Calculated properties

* an O vacancy with added 2 H near the interface of amorphous Al2O3 on amorphous SiO2, 5.2 Å into the amorphous Al2O3 from interface 1: DFT (r2SCAN) (remark: one site in one model; a metastable level in HSE06; the passivant doesn't stay bonded at the defect; includes a wider rearrangement of the stack; an unsure charge correction; the same calculation in HSE06 missed its lab check) defect level (+4/+3) above EV of a-Al2O3 2.91 eV